{"formula": "NaLi3Au4Br8", "sg": "R-3m", "case": "+2.4% biaxial strain in the (0001) plane", "xc": "vdW-DF2", "volume [Å³/atom]": 32}
{"formula": "rhombohedral CuBiS2", "sg": "R-3m", "xc": "HSE06", "calculated band gap [eV]": 1.1, "experiment": "CuBiS2 (Pnma): band gap 1.65 eV (approximate value)"}